formula, space group, case, functional, remark, result
amorphous In-Ga-Zn oxide (In:Ga:Zn = 1:3:6), -, O atom (of those within 4 Å) whose 1s level changes most at an O vacancy holding one H (charge -1; with two electrons trapped on metals), LAK on r²SCAN geometries, such values missed their lab check; a learned potential made the glass; some sites may ionize in a larger cell; some sites aren't minima in HSE06; some sites include a lasting rearrangement of the glass; most sites are probably less stable than at charge +1, "¹⁷O NMR quadrupolar coupling magnitude abs(C_Q), averaged over 31 sites 3.23 MHz; 31-site minimum of the magnitude of C_Q = eQV_zz/h for O-17 0.95 MHz; maximum magnitude of the ¹⁷O quadrupolar coupling constant C_Q over 31 sites 5.51 MHz; 1σ width of the distribution of oxygen-17 quadrupolar coupling (C_Q) magnitudes over 31 sites 1.34 MHz; absolute value of C_Q(¹⁷O), averaged over the 4 sites with 2 Ga + 1 Zn coordination 4.28 MHz; absolute value of C_Q(¹⁷O), averaged over the 6 sites with 1 Ga + 2 Zn coordination 4.39 MHz"
diffusion of the Si self-interstitial along the coincidence interface of tetragonal MoSi2(110) with N-terminated WC-type TaN(0001), -, "matched at 4:9 surface cells, rotated by 0.1°, TaN strained by 2.8% and 2.5%", RPBE, the same calculation in r2SCAN missed its lab check; an idealized interface, defect formation energy at the boundary minus that of the same defect in bulk MoSi₂ -5.43 eV
hexagonal La₂O₃, -, "H interstitial defect adjacent to Si on the La site, charge +1, spin 1/2, about C1 symmetry, nucleus: La with 7 O at 2.40 to 2.85 Å, 3.84 Å from the atom with the most spin", HSE06 hybrid DFT, "hardly checked against measurements for such a metal; this charge is never the stable one; probably depends on the cell's size; the orbital term is left out, and may be large; the isotropic part lacks core polarization", eigenvalue of the ¹³⁹La hyperfine interaction tensor with the smallest absolute value 26.6 MHz; principal ¹³⁹La hyperfine coupling of second-largest magnitude 28.3 MHz; largest-magnitude principal value of the ¹³⁹La hyperfine tensor 60.3 MHz
elementary step H₂O* → OH* + H* on the Ru(0001) surface precovered by 3.1 Me-amd nm⁻², -, "1.59 nm² cell, Me-amd: N,N'-dimethylacetamidinate", optB88-vdW//rev-vdW-DF2, not checked against measurements, reaction energy for separately adsorbed reactants and products -0.49 eV
Mo(C₆H₆)₂* → Mo(C₆H₆)* + C₆H₆* on NH/Mo(110) (NH precoverage = 9.1 nm⁻²), -, A = 1.75 nm², harmonic transition-state theory on RPBE//rev-vdW-DF2, "the layer rearranges into a higher form than its reference, and a lower one may exist; the layer has a lower arrangement that the search missed; the barrier may be too high, as the path starts above the reactants' lowest state; the saddle has no imaginary mode on a rigid slab; DFT didn't follow the whole path; may be too fast, as any rise to the separated fragments isn't counted; the reactant is unbound in this method, so this means little", "log10(k1/s⁻¹), forward step, T = 200 °C -1.4; log10(k1/s⁻¹), forward step, T = 300 °C 1.0; log10(k1/s⁻¹), forward step, T = 400 °C 2.6"
Ga₂O₃ with an amorphous structure, -, "O atom (bonded to 4 Ga at 1.87 to 2.18 Å), defect-free, melt-quenched sample 8", LAK on r²SCAN geometries, such values missed their lab check; a learned potential made the glass, C_Q(¹⁷O) 2.80 MHz
Al3 Nb1, I4/mmm, "solute Rh atoms, Δμi ≤ 0 and vacancy E_f ≥ 0 as the only bounds on the rich limits, no limits from other compounds", optB86b-vdW on r²SCAN geometries, the same calculation in r2SCAN missed its lab check, "Q (V_Al mechanism, equilibrium, Nb-rich, from the most stable site) 3.52 eV; equilibrium Ea for Al-vacancy-assisted diffusion from the ground-state site, Al-rich 5.65 eV"
amorphous SiO₂ surface with an OH density of 4.1 nm⁻², -, "reaction O-H* + O-GeCl3* → (O)2GeCl2* + HCl (later ligand exchange; following O-H* + GeCl4 → O-GeCl3* + HCl; the grafted Ge is bonded to one O of the surface), surface supercell of 1.45 nm²", ωB97M-V//r²SCAN+rVV10 with a CCSD(T) cluster correction, r2SCAN+rVV10 missed its lab check on barriers; a higher saddle may lie on the way; one patch of a glass that a learned potential made, ΔE‡ 1.45 eV; reverse activation barrier measured from the adsorbed final state 1.09 eV